Computed values

Compound & Symmetry & Case & Functional & Remark & Result \\
\hline
L12 CoPt3 & - & Bi-for-Pt substitution, 1 in 24 & hybrid DFT (HSE06) & doubtful: it includes the strain energy of another functional's geometry & substitution energy E_sub 0.5 eV \\
Li3AlGa2O6 & C2/m & neutral Ga-on-Li antisite (site 2 of 2), 36-atom cell & DFT (PBEsol) & - & calculated maximum gap around the Fermi energy 2.962 eV; calculated HOMO-LUMO gap 1.465 eV \\
trigonal vanadium tantalum carbide (VTaC2) & P3 & neutral missing Ta atom (site 1 of 3), 36-atom cell & DFT (PBEsol) & - & density of states N(E) averaged over approximately E_F ± 0.4 eV 0.521 states/eV per atom \\
rhombohedral strontium copper silicide (Sr2CuSi) & R3m & - & PET-OMAD-S (machine-learned potential) & without LO-TO splitting & highest phonon wavenumber at q = 0 (without LO–TO splitting) 270 cm-1 \\
SrAuBi & F-43m & - & DFT (PBEsol) & - & density of states N(E) averaged over approximately E_F ± 0.4 eV 0.153 states/eV per atom; G_H 21.25 GPa; aggregate Young's modulus Y (VRH) 56.13 GPa; C11 87.96 GPa; C12 34.22 GPa; C44 18.16 GPa \\
monoclinic Co2Ni3Al2 intermetallic & C2/m & (100) surface plane, 11.2 Å film & HISS & doubtful: it includes the strain energy of another functional's geometry & γ_surf 1.8 J/m² \\
cubic iron germanide (Fe13Ge3) & Pm-3m & Co-for-Ge substitution, 1 in 6 & DFT (r2SCAN) & - & substitution energy E_sub -0.5 eV \\
tetragonal AsCs2F5 & I4mm & (100) surface plane, 13.2 Å film & DFT (r2SCAN) & - & average distance from each atom to its closest neighbor 2.191 Å; film thickness measured between the outermost atomic centers 12.45 Å; shortest interatomic distance 1.783 Å \\